DFT results

Q: What does derived from HSE06, and from the study of a defect (r²SCAN, against HSE06's band edges) give for Ca at the Dy position (CaDy) in Nd₆Dy₉H₄O₁₅F₁₁ in Cm (remark: 4f levels left out)?
A: The ΔE between dopant acceptor level EA and nearest band edge is 2.62 eV.

Q: What does r2SCAN give for Mg₃(SO₄)₂(SeO₄) in Cmcm?
A: The bulk modulus B is 73 GPa.

Task: estimate the r2SCAN result for ScIn₃S₆ in R3.
Answer: bulk modulus B 84 GPa

Q: What does r2SCAN give for an isolated Sb solute atom in CaF2-type nickel disilicide?
A: The Si-site substitutional solution enthalpy of Sb is 1.98 eV, the heat of solution of antimony on the silicon sublattice at the solubility limit is 1.98 eV, the relaxation volume of Sb on the Si site is 14.4 Å³ and the Sb_Si–vacancy binding energy is 0.68 eV.

Q: What does r2SCAN give for the Ti₂GeSi₃ (130) surface in C2?
A: The r2SCAN-calculated energy of nondissociative adsorption of H₂O is -1.12 eV.

Q: What does r2SCAN give for Sc₂HfPb₂N₂ in P3̄m1?
A: The formation energy is -1.25 eV per atom.

Q: What does r2SCAN give for VRh in P4/mmm?
A: The magnetic moment is 0.00 μB per atom.

Task: estimate the r2SCAN result for Sc3Hf6Co8 in P2/m.
Answer: volumetric mass density 10.12 g/cc, energy relative to the most stable decomposition products 49 meV atom⁻¹, crystal binding energy relative to isolated atoms 5.51 eV per atom and total density of states (TDOS) at EF 0.41 per eV per atom

Q: What does r2SCAN give for the Li₄Ba₃SrP₄ (101̄2) surface in P3̄m1?
A: The E_surf is 0.66 J/m^2.

Task: estimate the NEVPT2 result for MgTiTeO6 in P321.
Answer: d–d excitation energy to the ³T_2(F) state of nickel(II) 1.04 eV, E(³T_1(F)) of Ni²⁺ 1.77 eV and ligand-field excitation energy to the ³T_1(P) state of nickel(II) 3.37 eV

Task: estimate the HSE06 result for aluminum iodate in P6₃.
Answer: calculated electronic band gap 4.94 eV

Q: What does r²SCAN+rVV10 give for the half-Heusler LiMgAs (211) surface?
A: The E_surf is 1.04 J/m^2.